ZrTa2Rh9 (space group P-3m1)
functional: r²SCAN+SOC
density of states within about 0.4 eV of the Fermi energy: 0.634 states/eV per atom
enthalpy of mixing ΔH_mix from the Pm-3m end members TaRh3 and ZrRh3: -5.357 meV atom⁻¹

Cu2AuAg6Sn3 (space group C2/m)
functional: DFT-PBEsol
density of states within about 0.4 eV of the Fermi energy: 0.307 states/eV per atom
modulus of rigidity (Hill average): 27.29 GPa
Hill-averaged Young's modulus: 75.57 GPa
frequency of the highest optical mode at Γ in the computed cell: 173.6 cm-1
Hill-averaged Poisson ratio: 0.385
longitudinal acoustic velocity (polycrystalline average): 3.705 km s⁻¹

CsRbH2Po2 (space group Amm2)
functional: DFT-r2SCAN
density of states within about 0.4 eV of the Fermi energy: 0.458 states/eV per atom
enthalpy of mixing ΔH_mix from the Amm2 end members RbHPo and CsHPo: 4.828 meV atom⁻¹

Bi2O2Te (bismuth oxytelluride) (space group I4/mmm)
functional: DFT (LDA)
density of states within about 0.4 eV of the Fermi energy: 0.075 states/eV per atom

HfScRh2Cu2Si4 (space group C222)
functional: r²SCAN+SOC
density of states within about 0.4 eV of the Fermi energy: 0.499 states/eV per atom

MgPt3S8 (space group R-3m)
functional: rVV10
density of states within about 0.4 eV of the Fermi energy: 0.465 states/eV per atom
C11: 125.8 GPa
C12: 50.42 GPa
C13: 23.83 GPa
C33: 76.87 GPa
C44: -3.04 GPa

CaCdRuZn3 (space group R3m)
functional: WC
density of states within about 0.4 eV of the Fermi energy: 0.385 states/eV per atom

Sn2Pb5Si (space group R3m)
functional: DFT-PBEsol
density of states within about 0.4 eV of the Fermi energy: 0.251 states/eV per atom
frequency of the highest optical mode at Γ in the computed cell: 263.3 cm-1

Ru2CuAl9 (space group P-3m1)
functional: WC
density of states within about 0.4 eV of the Fermi energy: 0.355 states/eV per atom

WTiSe3Te (space group P3m1), ε_biax = -1.5% in the (0001) plane
functional: optB88-vdW
density of states within about 0.4 eV of the Fermi energy: 0.449 states/eV per atom

InAuCu2Sn8 (space group I4/mmm)
functional: DFT-r2SCAN
density of states within about 0.4 eV of the Fermi energy: 0.414 states/eV per atom

Cu2Ge4Sb5As (space group Cm)
functional: r²SCAN+SOC
density of states within about 0.4 eV of the Fermi energy: 0.140 states/eV per atom